a-Si21Ge15Te56Se8 was studied in r²SCAN+rVV10 (remark: a learned potential made the glass), where its mean Born charge (Ge) equals 1.86 e, its mean Born charge (Se) equals -1.62 e, its mean Born charge (Si) equals 1.95 e and its mean Born charge (Te) equals -1.01 e.
a-Hf0.64Al0.36O0.781N0.693 was studied in r²SCAN+rVV10 (remark: a learned potential made the glass), where its mean Born charge (Al) equals 2.92 e, its mean Born charge (Hf) equals 4.70 e, its mean Born charge (N) equals -3.05 e and its mean Born charge (O) equals -2.50 e.
amorphous 48.6ZrO2–40.9HfO2–10.5Ta2O5 (mol%) was studied in r²SCAN+rVV10 (remark: a learned potential made the glass), where its mean Born charge (Hf) equals 5.11 e, its mean Born charge (O) equals -2.54 e, its mean Born charge (Ta) equals 5.86 e and its mean Born charge (Zr) equals 5.24 e.
Within r²SCAN+rVV10, a-Si0.79Ca0.21O1.049N0.494 (remark: a learned potential made the glass) is found to have a mean Born charge (Ca) of 2.40 e, a mean Born charge (N) of -2.15 e, a mean Born charge (O) of -1.85 e and a mean Born charge (Si) of 3.16 e.
amorphous Si88Zr12 oxynitride with 78% N was studied in r²SCAN+rVV10 (remark: a learned potential made the glass), where its mean Born charge (N) equals -2.51 e, its mean Born charge (O) equals -2.13 e, its mean Born charge (Si) equals 3.35 e and its mean Born charge (Zr) equals 4.64 e.
amorphous Si72P28 oxide was studied in r²SCAN+rVV10 (remark: a learned potential made the glass), where its mean Born charge (O) equals -1.56 e, its mean Born charge (P) equals 3.36 e and its mean Born charge (Si) equals 3.32 e.
Within r²SCAN+rVV10, a-Sb31As19Se50 (remark: a learned potential made the glass) is found to have a mean Born charge (As) of 0.48 e, a mean Born charge (Sb) of 2.84 e and a mean Born charge (Se) of -1.94 e.
Within r²SCAN+rVV10, a-Hf0.4Y0.23Al0.21Zr0.16O1.599N0.12 (remark: a learned potential made the glass) is found to have a mean Born charge (Al) of 2.93 e, a mean Born charge (Hf) of 4.82 e, a mean Born charge (N) of -2.98 e, a mean Born charge (O) of -2.42 e, a mean Born charge (Y) of 3.88 e and a mean Born charge (Zr) of 4.95 e.
Within r²SCAN+rVV10, amorphous 69.3SiO2–19.6Y2O3–11.1Al2O3 (mol%) (remark: a learned potential made the glass) is found to have a mean Born charge (Al) of 2.74 e, a mean Born charge (O) of -1.85 e, a mean Born charge (Si) of 3.21 e and a mean Born charge (Y) of 3.58 e.
Within r²SCAN+rVV10, a-N46Si46H8 (2.984 g/cm3) (remark: a learned potential made the glass) is found to have a mean Born charge (H) of -0.48 e, a mean Born charge (N) of -2.72 e and a mean Born charge (Si) of 2.80 e.
amorphous 6.6La2O3–3.5Nb2O5–19.4B2O3–8.1SiO2–62.4MgO (mol%) was studied in r²SCAN+rVV10 (remark: a learned potential made the glass), where its mean Born charge (B) equals 2.12 e, its mean Born charge (La) equals 3.99 e, its mean Born charge (Mg) equals 2.07 e, its mean Born charge (Nb) equals 4.67 e, its mean Born charge (O) equals -1.85 e and its mean Born charge (Si) equals 3.07 e.
Within r²SCAN+rVV10, amorphous 78.6In2O3–21.4SiO2 (mol%) (remark: a learned potential made the glass) is found to have a mean Born charge (In) of 3.25 e, a mean Born charge (O) of -2.08 e and a mean Born charge (Si) of 3.23 e.
Within r²SCAN+rVV10, a-Hf0.58Al0.42O0.99N0.533 (remark: a learned potential made the glass) is found to have a mean Born charge (Al) of 2.89 e, a mean Born charge (Hf) of 4.66 e, a mean Born charge (N) of -2.89 e and a mean Born charge (O) of -2.39 e.
Within r²SCAN+rVV10, amorphous 42.6Al2O3–45SiO2–12.4Na2O (mol%) (remark: a learned potential made the glass) is found to have a mean Born charge (Al) of 2.65 e, a mean Born charge (Na) of 1.10 e, a mean Born charge (O) of -1.70 e and a mean Born charge (Si) of 3.05 e.
amorphous 74SnO2–15.6Ga2O3–10.4ZnO (mol%) was studied in r²SCAN+rVV10 (remark: a learned potential made the glass), where its mean Born charge (Ga) equals 3.09 e, its mean Born charge (O) equals -2.05 e, its mean Born charge (Sn) equals 4.08 e and its mean Born charge (Zn) equals 2.24 e.
amorphous Zr50Hf42La8 oxide was studied in r²SCAN+rVV10 (remark: a learned potential made the glass), where its mean Born charge (Hf) equals 4.98 e, its mean Born charge (La) equals 4.33 e, its mean Born charge (O) equals -2.54 e and its mean Born charge (Zr) equals 5.14 e.
Within r²SCAN+rVV10, a-Ge14Se86 (remark: a learned potential made the glass) is found to have a mean Born charge (Ge) of 2.36 e and a mean Born charge (Se) of -0.38 e.
Within r²SCAN+rVV10, amorphous 83.5In2O3–16.5HfO2 (mol%) (remark: a learned potential made the glass) is found to have a mean Born charge (Hf) of 5.00 e, a mean Born charge (In) of 3.29 e and a mean Born charge (O) of -2.23 e.
amorphous 26.7Nb2O5–26La2O3–47.3ZrO2 (mol%) was studied in r²SCAN+rVV10 (remark: a learned potential made the glass), where its mean Born charge (La) equals 4.40 e, its mean Born charge (Nb) equals 5.69 e, its mean Born charge (O) equals -2.53 e and its mean Born charge (Zr) equals 5.11 e.
amorphous 70SnO2–30ZnO (mol%) was studied in r²SCAN+rVV10 (remark: a learned potential made the glass), where its mean Born charge (O) equals -2.07 e, its mean Born charge (Sn) equals 4.07 e and its mean Born charge (Zn) equals 2.22 e.
amorphous 35.2Ta2O5–31TiO2–28.2GeO2–5.6Nb2O5 (mol%) was studied in r²SCAN+rVV10 (remark: a learned potential made the glass), where its mean Born charge (Ge) equals 3.96 e, its mean Born charge (Nb) equals 6.14 e, its mean Born charge (O) equals -2.35 e, its mean Born charge (Ta) equals 6.13 e and its mean Born charge (Ti) equals 4.86 e.
amorphous 82.4HfO2–17.6Ga2O3 (mol%) was studied in r²SCAN+rVV10 (remark: a learned potential made the glass), where its mean Born charge (Ga) equals 3.11 e, its mean Born charge (Hf) equals 4.93 e and its mean Born charge (O) equals -2.37 e.
Within r²SCAN+rVV10, amorphous 50.4Nb2O5–36.1WO3–13.5SiO2 (mol%) (remark: a learned potential made the glass; the cells have voids) is found to have a mean Born charge (Nb) of 5.99 e, a mean Born charge (O) of -2.20 e, a mean Born charge (Si) of 3.95 e and a mean Born charge (W) of 5.54 e.
Within r²SCAN+rVV10, amorphous 40.8La2O3–59.2ZrO2 (mol%) (remark: a learned potential made the glass) is found to have a mean Born charge (La) of 4.18 e, a mean Born charge (O) of -2.62 e and a mean Born charge (Zr) of 4.89 e.
Within r²SCAN+rVV10, a-In20Ge10As6Se64 (remark: a learned potential made the glass) is found to have a mean Born charge (As) of 2.32 e, a mean Born charge (Ge) of 2.51 e, a mean Born charge (In) of 3.00 e and a mean Born charge (Se) of -1.55 e.
amorphous Ti85Sc10Zr5 oxide was studied in r²SCAN+rVV10 (remark: a learned potential made the glass), where its mean Born charge (O) equals -2.65 e, its mean Born charge (Sc) equals 4.19 e, its mean Born charge (Ti) equals 5.26 e and its mean Born charge (Zr) equals 5.64 e.
Within r²SCAN+rVV10, amorphous 79SiO2–21TiO2 (mol%) (remark: a learned potential made the glass; the cells have voids) is found to have a mean Born charge (O) of -1.75 e, a mean Born charge (Si) of 3.43 e and a mean Born charge (Ti) of 3.80 e.
a-Ge34As26Se31Te9 was studied in r²SCAN+rVV10 (remark: a learned potential made the glass), where its mean Born charge (As) equals -0.10 e, its mean Born charge (Ge) equals 2.03 e, its mean Born charge (Se) equals -1.80 e and its mean Born charge (Te) equals -1.37 e.
amorphous As24Ga14Sb14Se48 was studied in r²SCAN+rVV10 (remark: a learned potential made the glass), where its mean Born charge (As) equals 0.54 e, its mean Born charge (Ga) equals 2.57 e, its mean Born charge (Sb) equals 2.65 e and its mean Born charge (Se) equals -1.77 e.
Within r²SCAN+rVV10, a-Ge25As14Se61 (remark: a learned potential made the glass) is found to have a mean Born charge (As) of 1.41 e, a mean Born charge (Ge) of 2.35 e and a mean Born charge (Se) of -1.29 e.
a-As21In17Se56S6 was studied in r²SCAN+rVV10 (remark: a learned potential made the glass), where its mean Born charge (As) equals 2.10 e, its mean Born charge (In) equals 3.17 e, its mean Born charge (S) equals -1.90 e and its mean Born charge (Se) equals -1.54 e.
Within r²SCAN+rVV10, amorphous 54.4SiO2–18.3Al2O3–27.2MgO (mol%) (remark: a learned potential made the glass) is found to have a mean Born charge (Al) of 2.70 e, a mean Born charge (Mg) of 2.05 e, a mean Born charge (O) of -1.69 e and a mean Born charge (Si) of 3.08 e.